Formula, Space group, System, Functional, Result, expt.
Cr₃MoO₈, P2₁/c, -, r²SCAN+U, crystal density 5.19 g cm⁻³; formation energy ΔEcp relative to the most competing phases 9 meV/atom; density of states at the Fermi level 0.05 per eV per atom, -
Cs₂CuAuS₂, C2/m, -, r2SCAN meta-GGA, crystal density 4.96 g cm⁻³; formation energy ΔEcp relative to the most competing phases 26 meV/atom; cohesive energy 3.32 eV per atom, -
La₂NbReN₆, P2₁, -, r²SCAN+rVV10, calculated energy gap 0.61 eV, -
Cu₂CoSnS₄, I4̄2m, -, r2SCAN meta-GGA, crystal density 4.64 g cm⁻³, "density = 4.56 g/cm³ (tetragonal, calculated from lattice parameters, X-ray)"
MgCoO₂, C2/c, -, r²SCAN+U, heat of formation -2.14 eV per atom, -
SrHg₂F₆, Immm, -, r²SCAN+rVV10, magnetic moment 0.00 μB per atom, -
Heusler Co₂VAl, -, -, r2SCAN meta-GGA, shear modulus of elasticity 122 GPa; tensile modulus 306 GPa, -
Mn₂SnSeS₃, Amm2, -, r2SCAN meta-GGA, mean atomic volume 20.7 Å³/atom, -
CsFeO₂, Pnma, -, r²SCAN+U, crystal density 4.86 g cm⁻³; formation energy ΔEcp relative to the most competing phases -108 meV/atom, -
CsKAs₂O₆, P2₁, -, r2SCAN meta-GGA, mean atomic volume 19.5 Å³/atom, -
ScCrS3, R-3, -, r²SCAN+rVV10, magnetic moment 0.60 μB per atom, -
Li₂NiF₅, C2/m, transition: Néel, r²SCAN+U fit to orders, paramagnetic Curie temperature θp by total-energy mapping of magnetic orders -308 K; width of the magnon spectrum from mapping the energies of magnetic orders onto a spin model 154 meV; spin-wave velocity (total-energy mapping) 92.0 km/s, -
ScAuGa, P6̄2m, -, r2SCAN meta-GGA, B0 116 GPa, -
LuPdTl, P6̄2m, -, r2SCAN meta-GGA, crystal density 12.72 g cm⁻³; formation energy ΔEcp relative to the most competing phases 10 meV/atom; cohesive energy 4.17 eV per atom; density of states at the Fermi level 0.69 per eV per atom, -
NaPF₆, R3̄, -, DD-r²SCANH, "DD-r²SCANH direct–fundamental gap difference Eg,dir − Eg 0.04 eV", -
CoPd₃Be₄, P4/mmm, -, r2SCAN meta-GGA, B0 195 GPa, -
KLi₃I₄, Pmn2₁, -, r2SCAN meta-GGA, crystal density 3.07 g cm⁻³; formation energy ΔEcp relative to the most competing phases 39 meV/atom; cohesive energy 2.76 eV per atom, -
NaAuO, I4/mmm, -, DD-r²SCANH with spin-orbit coupling, "DD-r²SCANH direct–fundamental gap difference Eg,dir − Eg 0.49 eV", -
Ca₅Sb₃, P6₃/mcm, -, r²SCAN+rVV10, magnetic moment 0.12 μB per atom, -
Y₆Ni₉Zn₁₄, Fm3̄m, -, r2SCAN meta-GGA, crystal density 7.32 g cm⁻³; cohesive energy 3.38 eV per atom; density of states at the Fermi level 0.573 per eV per atom, -
MnFeIr4, P4/mmm, -, DFT (PBE), heat of formation -0.13 eV per atom, -
K₃AgAu₂Bi₂, C2/m, -, "r²SCAN+rVV10, from the elastic constants", polycrystalline longitudinal sound velocity 2.36 km/s; polycrystalline shear wave velocity vs 1.30 km/s; elastic Debye temperature 136 K, -
GdAl3(BO3)4, R32, -, r2SCAN meta-GGA, maximum local magnetic moment 6.88 Bohr magnetons; μ_0M_s 0.45 T; FM stabilisation energy against the most favourable competing order 0.0 meV per magnetic atom, -
Cu3Mn4IrO12, P1, -, r2SCAN meta-GGA, crystal density 6.68 g cm⁻³; formation energy ΔEcp relative to the most competing phases 64 meV/atom; cohesive energy 4.74 eV per atom, -